{"formula": "Au1 Sb1 Yb1", "case": "thin (101̄0)-oriented layer, about 8 Å thick, with Pd for the outermost Au", "xc": "r²SCAN", "remark": "doubtful", "density of states N(E) averaged over approximately EF ± 0.2 eV [states/eV per atom]": 0.661}
{"formula": "LuIrAl", "sg": "P-62m", "xc": "GGA-PBEsol", "density of states N(E) averaged over approximately EF ± 0.2 eV [states/eV per atom]": 0.602}
{"formula": "TaZn3", "sg": "P63/mmc", "case": "(0001) surface, 6.7 Å film", "xc": "vdW-DF3-opt1", "density of states N(E) averaged over approximately EF ± 0.2 eV [states/eV per atom]": 0.955}
{"formula": "Ti3Sb", "sg": "Pm-3m", "case": "(111) surface, 7.1 Å film", "xc": "GGA-PBEsol", "density of states N(E) averaged over approximately EF ± 0.2 eV [states/eV per atom]": 1.377}
{"formula": "Ti3MoAl2", "sg": "P-3m1", "case": "(11-20) surface, 8.9 Å film", "xc": "DFT-LDA", "density of states N(E) averaged over approximately EF ± 0.2 eV [states/eV per atom]": 1.040}
{"formula": "CaPd2InGa", "sg": "P4/nmm", "case": "(100) surface, 4.3 Å film", "xc": "GGA-PBEsol", "density of states N(E) averaged over approximately EF ± 0.2 eV [states/eV per atom]": 0.488}
{"formula": "Ir3 Ni1", "sg": "P4/mmm, No. 123", "case": "(110) surface plane, 7.6 Å film", "xc": "WC", "density of states N(E) averaged over approximately EF ± 0.2 eV [states/eV per atom]": 1.587}
{"formula": "B3 W4", "sg": "C2/m, No. 12", "xc": "MS0", "density of states N(E) averaged over approximately EF ± 0.2 eV [states/eV per atom]": 0.428}
{"formula": "Sb1 Sc2 Se1", "sg": "P6̄m2, No. 187", "case": "(112̄0) surface plane, 5.9 Å film", "xc": "DFT-LDA", "density of states N(E) averaged over approximately EF ± 0.2 eV [states/eV per atom]": 0.608}
{"formula": "Co1 Cr1 Mn2", "sg": "P4/mmm, No. 123", "case": "(110) surface plane, 4.0 Å film", "xc": "r²SCAN", "remark": "doubtful", "density of states N(E) averaged over approximately EF ± 0.2 eV [states/eV per atom]": 0.753, "spin polarization ratio near the Fermi energy [%]": -41.56, "highest spin moment of any atom [μ_B]": 3.309}
{"formula": "Ti3Co2Ga3", "sg": "P-62m", "xc": "r2SCAN+rVV10", "density of states N(E) averaged over approximately EF ± 0.2 eV [states/eV per atom]": 0.447}
{"formula": "Cu1 Pt2", "sg": "Cmcm, No. 63", "case": "(100) surface plane, 5.6 Å film", "xc": "HSE", "density of states N(E) averaged over approximately EF ± 0.2 eV [states/eV per atom]": 0.651}
{"formula": "Ba2 Ca3 Sr2", "sg": "P1̄, No. 2", "case": "(010) surface plane, 17.0 Å film", "xc": "HSE", "density of states N(E) averaged over approximately EF ± 0.2 eV [states/eV per atom]": 1.137}
{"formula": "C2 N3 Nb2 Ti3", "sg": "I4/mmm, No. 139", "case": "(110) surface plane, 8.6 Å film", "xc": "r²SCAN", "density of states N(E) averaged over approximately EF ± 0.2 eV [states/eV per atom]": 0.402}
{"formula": "Cr1 Rh2", "sg": "P6̄2m, No. 189", "case": "(101̄0) surface plane, 12.2 Å film", "xc": "GGA-PBEsol", "density of states N(E) averaged over approximately EF ± 0.2 eV [states/eV per atom]": 1.262, "spin polarization ratio near the Fermi energy [%]": 8.87, "highest spin moment of any atom [μ_B]": 2.263}
{"formula": "Fe4 Ni5", "case": "thin (100)-oriented layer, about 11 Å thick ({110} on the underlying cubic axes), with Co for the outermost Fe", "xc": "GGA-PBEsol", "density of states N(E) averaged over approximately EF ± 0.2 eV [states/eV per atom]": 1.016, "spin polarization ratio near the Fermi energy [%]": -64.06, "highest spin moment of any atom [μ_B]": 2.741}
{"formula": "Ru1 Ta5", "sg": "P4/mmm, No. 123", "case": "(110) surface plane, 6.8 Å film", "xc": "MS-PBEl", "density of states N(E) averaged over approximately EF ± 0.2 eV [states/eV per atom]": 1.255}
{"formula": "Ir5 W4 Zn1", "sg": "P4/mmm, No. 123", "case": "(101) surface plane, 11.0 Å film", "xc": "HSE", "density of states N(E) averaged over approximately EF ± 0.2 eV [states/eV per atom]": 0.516}
{"formula": "In1 Ta3", "sg": "P4/mmm, No. 123", "case": "(110) surface plane, 12.1 Å film", "xc": "GGA-PBEsol", "density of states N(E) averaged over approximately EF ± 0.2 eV [states/eV per atom]": 0.729}
{"formula": "Ge4 Ir1 Pt1", "sg": "I4₁/amd, No. 141", "case": "(110) surface plane, 8.4 Å film", "xc": "HSE", "remark": "doubtful", "density of states N(E) averaged over approximately EF ± 0.2 eV [states/eV per atom]": 0.346}
{"formula": "Ag2 Co2 Cu1", "case": "thin (001)-oriented layer, about 11 Å thick (on the ordered crystal's own axes), with In for the outermost Ag", "xc": "r²SCAN", "density of states N(E) averaged over approximately EF ± 0.2 eV [states/eV per atom]": 0.700, "spin polarization ratio near the Fermi energy [%]": -51.39, "highest spin moment of any atom [μ_B]": 1.960}
{"formula": "In1 Pt1 Sr1", "sg": "P6̄2m, No. 189", "case": "(101̄0) surface plane, 6.6 Å film", "xc": "GGA-PBEsol", "remark": "doubtful", "density of states N(E) averaged over approximately EF ± 0.2 eV [states/eV per atom]": 0.432}
{"formula": "Al2 Mg1 Pd1 Pt2 Zr3", "sg": "Amm2, No. 38", "case": "(010) surface plane, 18.6 Å film", "xc": "r2SCAN+SOC", "density of states N(E) averaged over approximately EF ± 0.2 eV [states/eV per atom]": 0.605}
{"formula": "Ga5 Ni1 Pd1 Sr1", "sg": "Imm2, No. 44", "xc": "BEEF-vdW", "density of states N(E) averaged over approximately EF ± 0.2 eV [states/eV per atom]": 0.302}